Q: What does TASK on r²SCAN geometries give for F-43m BP with [Si_B] = 2.7×10²¹ cm⁻³ (6.25% of B sites) (periodic charge-neutral doping, pristine r2SCAN lattice constants, SOC not included) (remark: the same calculation in HSE06 missed its lab check)?
A: The optical effective mass of electrons m*_opt is 0.421 m_0 and the ωp (unscreened) is 2.96 eV.